Compound; System; Functional; Remark; Result
amorphous Ga₂O₃; Ga atom (bonded to 4 O at 1.85 to 1.90 Å) (the lower in coupling of 2 such), no defects, quench #2; HSE06 on r²SCAN geometries; "such values missed their lab check; a learned potential made the glass"; ⁷¹Ga quadrupolar coupling constant C_Q 15.9 MHz
amorphous oxide of Ga and Zn in the atomic ratio 5:1; "Ga atom (bonded to 5 O; 3.81 Å from the defect) at interstitial H (charge -1; as H on metal; nearest metals Ga at 1.6 Å, Ga at 2.4 Å, Ga at 2.9 Å, Ga at 3.0 Å and Zn at 3.1 Å)"; HSE06 on r²SCAN geometries; "such values missed their lab check; a learned potential made the glass; usually not the lowest form at this charge"; ⁷¹Ga quadrupolar coupling constant C_Q 26.6 MHz
amorphous InGaZnO₄ quenched at 270 K/ps; Ga atom (bonded to 4 O at 1.80 to 1.89 Å) (the lower in coupling of 2 such), no defects, quench #2; HSE06 on r²SCAN geometries; "such values missed their lab check; a learned potential made the glass"; ⁷¹Ga quadrupolar coupling constant C_Q 16.3 MHz
amorphous In-Ga-Zn-O (In:Ga:Zn = 2:1:2); "Ga atom (bonded to 5 O; 3.69 Å from the defect) at interstitial H (charge -1; as H on metal; nearest metals Zn at 1.5 Å, Zn at 1.9 Å, Zn at 2.3 Å, In at 2.7 Å and Zn at 3.3 Å)"; HSE06 on r²SCAN geometries; "such values missed their lab check; a learned potential made the glass; usually not the lowest form at this charge; includes a lasting rearrangement of the glass"; ⁷¹Ga quadrupolar coupling constant C_Q -12.1 MHz
amorphous In-Ga-Zn-O (In:Ga:Zn = 1:3:2); Ga atom (bonded to 4 O at 1.78 to 1.88 Å), no defects, quench #3; LAK on r²SCAN geometries; "such values missed their lab check; a learned potential made the glass"; ⁷¹Ga quadrupolar coupling constant C_Q -18.6 MHz
amorphous In-Ga-Zn-O (In:Ga:Zn = 1:1:2); "Ga atom (bonded to 4 O; 2.30 Å from the defect) at an O vacancy holding two H (charge +2; as one H on metal and a hydroxyl; the missing O was bonded to 2 In and 2 Zn; nearest metals Zn at 1.8 Å, In at 2.1 Å, In at 2.4 Å, Zn at 3.0 Å and Ga at 3.4 Å)"; LAK on r²SCAN geometries; "such values missed their lab check; a learned potential made the glass"; ⁷¹Ga quadrupolar coupling constant C_Q 10.7 MHz
amorphous In-Ga-Zn-O (In:Ga:Zn = 1:4:1); "Ga atom (bonded to 4 O; 2.69 Å from the defect) at interstitial H (charge -1; as H on metal; nearest metals Zn at 1.6 Å, Ga at 1.8 Å, Ga at 2.7 Å, Ga at 3.4 Å and Ga at 3.4 Å)"; r²SCAN; "such values missed their lab check; a learned potential made the glass; usually not the lowest form at this charge; the sign means little, as η is near 1"; "⁷¹Ga quadrupolar coupling constant C_Q 12.0 MHz; electric field gradient asymmetry parameter 0.96"
amorphous oxide of In and Ga in the atomic ratio 1:5; "Ga atom (bonded to 4 O; 3.55 Å from the defect) at an O vacancy holding one H (charge +1; as H on metal; the missing O was bonded to 1 In and 3 Ga; nearest metals Ga at 2.0 Å, In at 2.3 Å, Ga at 2.4 Å, Ga at 2.9 Å and In at 3.6 Å)"; HSE06 on r²SCAN geometries; "such values missed their lab check; a learned potential made the glass"; ⁷¹Ga quadrupolar coupling constant C_Q 20.7 MHz
amorphous oxide of Ga and Zn in the atomic ratio 2:1; Ga atom (bonded to 4 O at 1.84 to 1.87 Å), no defects, quench #1; r²SCAN; "such values missed their lab check; a learned potential made the glass"; "⁷¹Ga quadrupolar coupling constant C_Q 19.6 MHz; electric field gradient asymmetry parameter 0.88"
amorphous In-Ga-Zn-O (In:Ga:Zn = 4:2:3); Ga atom (bonded to 4 O at 1.81 to 1.89 Å), no defects, quench #4; r²SCAN; "such values missed their lab check; a learned potential made the glass"; "⁷¹Ga quadrupolar coupling constant C_Q -18.8 MHz; electric field gradient asymmetry parameter 0.71"
amorphous In-Ga-Zn-O (In:Ga:Zn = 1:1:4); Ga atom (bonded to 4 O at 1.83 to 1.91 Å), no defects, quench #4; r²SCAN with semicore states; "such values missed their lab check; a learned potential made the glass"; ⁷¹Ga quadrupolar coupling constant C_Q 26.5 MHz
amorphous In-Ga-Zn-O (In:Ga:Zn = 2:2:1); Ga atom (bonded to 4 O at 1.83 to 1.93 Å), no defects, quench #1; HSE06 on r²SCAN geometries; "such values missed their lab check; a learned potential made the glass"; ⁷¹Ga quadrupolar coupling constant C_Q 20.4 MHz
amorphous In-Ga-Zn oxide (In:Ga:Zn = 2:1:1); Ga atom (bonded to 5 O at 1.88 to 2.19 Å), defect-free, quenched sample 5; r²SCAN with semicore states; "such values missed their lab check; a learned potential made the glass"; ⁷¹Ga quadrupolar coupling constant C_Q 11.6 MHz
amorphous oxide of Ga and Zn in the atomic ratio 1:2; "Ga atom (bonded to 4 O; 3.62 Å from the defect) at an O vacancy holding one H (charge +1; as H on metal; the missing O was bonded to 2 Ga and 2 Zn; nearest metals Ga at 1.7 Å, Zn at 2.5 Å, Zn at 2.7 Å, Zn at 3.4 Å and Ga at 3.6 Å)"; r²SCAN; "such values missed their lab check; a learned potential made the glass; includes a lasting rearrangement of the glass"; "⁷¹Ga quadrupolar coupling constant C_Q -8.8 MHz; electric field gradient asymmetry parameter 0.52"
amorphous In-Ga-Zn-O (In:Ga:Zn = 3:1:2); "Ga atom (bonded to 5 O; 3.19 Å from the defect) at interstitial H (charge -1; as H on metal; nearest metals In at 1.7 Å, Ga at 1.9 Å, Zn at 2.9 Å, Ga at 3.0 Å and Ga at 3.2 Å)"; HSE06 on r²SCAN geometries; "such values missed their lab check; a learned potential made the glass; usually not the lowest form at this charge"; ⁷¹Ga quadrupolar coupling constant C_Q -18.1 MHz